DFT results

At the a mean-field microkinetic model on optB88-vdW//rev-vdW-DF2 (worse than guessing on published processes) level, ABC-type thermal ALD of Ir on Ir(111) (A = Ir(EtCp)(CO)2, B = O2, C = H2) (doses: 10 Pa for 2 s then 100 Pa for 10 s then 100 Pa for 10 s, with 5 s purges) (remark: this model missed its lab check; the precursor already loosens a ligand as it lands; the model has no sink for the precursor's carbon, so any that stays limits growth; unlimited, CVD-like growth from an endless supply of gas, with solid C favoured) shows a net Ir GPC at 300 °C of 180 atoms/nm².